According to PBE+SOC, rock-salt yttrium monosulphide(001) (slab thickness = 16.6 Å) has an electron work function of 2.4 eV.

At the PBE+D3(BJ) level, the (100) surface of CuSe2 in Pnnm (5.0 Å film) shows an electron work function of 5.0 eV.

According to GGA-PBE, the (10-10) surface of ScInN2 in R-3m (4.7 Å film) has an electron work function of 3.6 eV.

At the GGA-PBE level, the (11-20) surface of NiZnInSb in P3m1 (8.5 Å film) shows an electron work function of 4.4 eV.